Computed values

1. Hf2ZrTiO8 (space group Pmm2), at 3 GPa: PET-OMAD-S+D3(BJ) (machine-learned potential) volume 10.3 Å³ per atom
2. ScNbSe3 (space group R-3), on the lattice of ScNbTe3: GGA-PBE mean distance to the nearest neighbour 2.680 Å, mean distance from the Se site to its 4 nearest neighbours 2.781 Å
3. ordered In0.5Ga0.25Al0.25N (space group Cm, No. 8), +1% biaxial strain in the (001) plane: SevenNet-l3i5 (machine-learned potential) volume 13.6 Å³ per atom
4. Nb3N5 (space group Cmcm, No. 63), +3.6% uniaxial strain along [100]: GGA-PBE lattice constant a 4.027 Å, lattice constant b 10.17 Å, lattice constant c 10.24 Å, density 5.527 g/cm³, mean distance to the nearest neighbour 2.009 Å, shortest distance from N to its first shell of neighbours 1.930 Å
5. PtNiSi2 (space group Pmn21, No. 31), -3% biaxial strain in the (001) plane: GGA-PBE density of states within about 0.2 eV of the Fermi level 0.323 states/eV per atom, energy relative to the unstrained cell 22.63 meV/atom, mean in-plane stress, positive in tension -8.869 GPa
6. NaLaSn2O6 (space group Fm-3m, No. 225), at 12 GPa: PET-MAD-S 1.6 (machine-learned potential) bulk modulus 225 GPa
7. MgCaZnO3 (space group P3m1, No. 156): GGA-PBEsol computed band gap 1.79 eV
8. Hf4CN2 (space group F222, No. 22): GGA-PBEsol density of states within about 0.4 eV of the Fermi level 0.484 states/eV per atom
9. alpha-quartz silica (space group P3221, No. 154): MACE-MPA-0 (machine-learned potential) energy relative to the C2221 structure 8.11 meV/atom
10. ordered SnS1.25Se0.5Te0.25 (space group Cm, No. 8), +1.5% biaxial strain in the (001) plane: r²SCAN energy relative to the unstrained cell 3.290 meV/atom, mean in-plane stress, positive in tension 1.373 GPa
11. In3ScO6 (space group R32, No. 155): GGA-PBEsol volume 12.4 Å³ per atom
12. Hf6CN5 (space group C2/m, No. 12), -0.8% uniaxial strain along [100]: r²SCAN longest distance from Hf to its first shell of neighbours 2.290 Å, mean transverse strain 0.149 %
13. RhCu (space group Cmmm), at 12 GPa: LDA computed band gap 0.00 eV
14. TaWCo3Cu (space group R3m, No. 160): GGA-PBE density of states within about 0.2 eV of the Fermi level 1.295 states/eV per atom
15. niobium disilicide (space group Fm-3m, No. 225): r2SCAN+rVV10 (remark: doubtful: it includes the strain energy of another functional's geometry) energy relative to the P6422 structure 949.4 meV/atom
16. ordered Hf0.5Zr0.5O2 (space group P-4m2, No. 115): SevenNet-0 (machine-learned potential) volume 11.5 Å³ per atom